reaction Rh(CH2CHCHCH2)Cp(g) + 25/2 H2(g) → Rh(s) + 9 CH4(g) | r2SCAN+rVV10//rev-vdW-DF2 (remark: this method missed its lab check, putting depositions too far uphill) | reaction energy without zero-point or thermal corrections -12.12 eV | reaction free energy at 200 °C with each gas at 1 bar -8.10 eV | reaction free energy at 300 °C with each gas at 1 bar -7.65 eV | reaction free energy at 400 °C with each gas at 1 bar -7.17 eV
reaction Mo((CH3)3CN)2Cl2(g) + 1/2 N2H4(g) → Mo(s) + 2 CH3C(CH2)CH3(g) + H2(g) + 3/2 N2(g) + 2 HCl(g) | RPBE//rev-vdW-DF2 (remark: this method missed its lab check, putting depositions too far uphill) | reaction energy without zero-point or thermal corrections 1.92 eV | reaction free energy at 200 °C with each gas at 1 bar -2.18 eV | reaction free energy at 300 °C with each gas at 1 bar -2.89 eV | reaction free energy at 400 °C with each gas at 1 bar -3.61 eV
reaction Ru(CH3)Cp(CO)2(g) + 6 (CH3)2NNH2(g) → Ru(s) + 6 CH3NCH2(g) + 6 HCN(g) + 2 CO(g) + 10 H2(g) | optB88-vdW//rev-vdW-DF2 (remark: this method missed its lab check, putting depositions too far uphill) | reaction energy without zero-point or thermal corrections 11.57 eV | reaction free energy at 200 °C with each gas at 1 bar -3.15 eV | reaction free energy at 300 °C with each gas at 1 bar -5.59 eV | reaction free energy at 400 °C with each gas at 1 bar -8.06 eV
reaction Ir(C2H4)2Cp(g) + 25/2 O3(g) → Ir(s) + 2 C2H4(g) + 5 CO2(g) + 25/2 O2(g) + 5/2 H2O(g) | rev-vdW-DF2 (remark: this method missed its lab check, putting depositions too far uphill) | reaction energy without zero-point or thermal corrections -42.89 eV | reaction free energy at 200 °C with each gas at 1 bar -48.68 eV | reaction free energy at 300 °C with each gas at 1 bar -49.93 eV | reaction free energy at 400 °C with each gas at 1 bar -51.14 eV